First-principles data

Crystal; System; Functional; Remark; FS energy referenced to the separated reactants, neutral site and gas-phase H₂ [eV]
O-vacancy defect near the interface of an amorphous Al₂O₃ film on amorphous In₃GaZn₂O₈; 6.7 Å into the amorphous In3GaZn2O8 from interface 2, total charge 0, reaction: the O vacancy + H2 → 2 H on its cations; HISS; "one path at one site in one model; an end point may not be fully relaxed; may include a change elsewhere in the stack; the path dips below its end; not checked against measurements"; 1.64